zinc-blende SnGe | AM05+SOC (remark: doubtful) | N(E) within ~0.2 eV of EF 0.058 states/eV per atom